{"formula": "FePtPd", "sg": "P3m1", "xc": "DFT (PBE)", "remark": "not the ground state", "magnetization M [μB per atom]": 1.2}
{"formula": "Cd2MnSeTe2", "sg": "Imm2", "case": "-1% biaxial strain in the (001) plane", "xc": "hybrid DFT (HSE06)", "magnetization M [μB per atom]": 0.8}
{"formula": "MnSeO4", "sg": "Cmcm", "xc": "BLYP", "remark": "not the ground state", "magnetization M [μB per atom]": 0.8}
{"formula": "FeI2", "case": "sheet, +1% biaxial strain in its plane", "xc": "hybrid DFT (HSE06)", "remark": "not the ground state", "magnetization M [μB per atom]": 1.3}
{"formula": "Fe", "sg": "Fm-3m", "case": "biaxially strained by +4.5% in the (110) plane, cell otherwise fixed", "experiment": "unstrained Fe (α, bcc, Im-3m): saturation moment per atom 2.216 μB", "xc": "DFT (PBEsol)", "remark": "doubtful", "magnetization M [μB per atom]": 1.2}
{"formula": "Ti2MnNb6O21", "sg": "Cm", "xc": "PBE+U", "magnetization M [μB per atom]": 0.1}
{"formula": "MnO", "sg": "R-3m", "xc": "WC+U", "magnetization M [μB per atom]": 0.0}
{"formula": "VWO5", "sg": "Amm2", "case": "on the lattice of IrWO5", "xc": "PBE+rVV10L", "magnetization M [μB per atom]": 0.1}
{"formula": "MnTe", "sg": "P63/mmc", "case": "+1.2% biaxial strain in the (0001) plane", "xc": "DFT (PBE)", "magnetization M [μB per atom]": 1.1}
{"formula": "Sr2VSnS6", "sg": "P-3m1", "case": "under 6 GPa pressure", "xc": "DFT (PBE)", "magnetization M [μB per atom]": 0.1}
{"formula": "CrN", "sg": "I4/mmm", "case": "+2% uniaxial strain along [001], other dimensions held", "xc": "DFT (PBEsol)", "magnetization M [μB per atom]": 0.0}
{"formula": "Ba3VO5", "sg": "I4/mcm", "xc": "vdW-DF-cx", "magnetization M [μB per atom]": 0.1}
{"formula": "Zr2FeB2", "sg": "P4/mbm", "case": "under +3.6% shear between [001] and [100]", "xc": "DFT (PBE)", "magnetization M [μB per atom]": 0.1}
{"formula": "B2 NiMn", "sg": "Pm-3m", "xc": "DFT (LDA)", "magnetization M [μB per atom]": 2.1}
{"formula": "IrRh2Co9", "sg": "P-62m", "case": "biaxially strained by +2.25% in the (0001) plane, cell otherwise fixed", "xc": "DFT (PBEsol)", "magnetization M [μB per atom]": 1.4}
{"formula": "Sc2RuBiO6", "sg": "R3", "xc": "LDA (VWN)", "remark": "doubtful: the smearing may have much effect on the result", "magnetization M [μB per atom]": 0.1}